Calculated properties

formula  space group  method  Hill shear modulus [GPa]  E_VRH [GPa]  elastic stiffness constant C11 [GPa]  elastic stiffness constant C12 [GPa]  elastic stiffness constant C13 [GPa]  elastic stiffness constant C33 [GPa]
C2 Si1 Ti1  #160  PET-OMAD-S (machine-learned potential)  69.54  184.8  318.7  104.5  106.0  346.6